Computed values

DFT-LDA run on tetragonal MgAgBi [P4/nmm, #129], Ge on the Bi site, substitution level 1/8 (remark: doubtful: it includes the strain energy of another functional's geometry) finished: substitutional energy = 0.18 eV